DFT results

Pb4SSeTe2 (C2/m), (010) surface, 4.4 Å film
functional: PBEsol
mean distance to the nearest neighbour: 2.825 Å
distance between the film's outermost nuclei: 2.311 Å
shortest distance between two atoms: 2.696 Å

Sc2Pt (#62), (001) facet, thickness t = 12.4 Å
functional: PET-MAD-S 1.6 (machine-learned potential)
surface energy: 1.41 J/m²

Ge2SbGaTe4Se (P3m1), Bi substituting for Sb, 1 in 4
functional: MACE-MPA-0 (machine-learned potential)
remark: doubtful: it includes the strain energy of another functional's geometry
substitution energy: -0.16 eV

TiNiCu (#107), neutral Ni-site vacancy, 27 atoms/cell
functional: PBE
mean outward shift of the defect site's first shell of neighbours: -0.018 Å
largest shift of a host atom: 0.035 Å

ordered Ge0.75Si0.25 (#186), substitutional Sb on the Si site, substitution level 1/8
functional: PBEsol
lattice constant a: 4.000 Å
lattice constant c: 13.06 Å
mean distance from the doped site to its 4 nearest neighbours: 2.632 Å
change in volume per atom: 2.144 %

B2 CoTi (#221)
functional: r2SCAN
remark: doubtful
spin polarisation near the Fermi level: 66.48 %

WSeTe (#186), 2D slab, 3-layer stack
functional: PBE
remark: doubtful
electron affinity: 5.14 eV

NbWS4 (#8)
functional: PBE+rVV10L
density of states within about 0.2 eV of the Fermi level: 0.447 states/eV per atom

AuTlI4 (P21/c), sheet, 2 layers
functional: LDA
ionization potential: 5.78 eV

AgInSe2 (#129)
functional: r2SCAN
remark: doubtful: it includes the strain energy of another functional's geometry
energy of formation: -0.39 eV per atom
experiment: AgInSe2 (I-42d): formation enthalpy -241.8 kJ/mol

ordered LiTa0.5Nb0.5O3 (#38)
functional: MACE-MPA-0 (machine-learned potential)
remark: without LO-TO splitting
top optical phonon: 821 cm⁻¹

Ga4YInAl4N10 (Pm)
functional: PBEsol
mean electron mass: 0.31 electron masses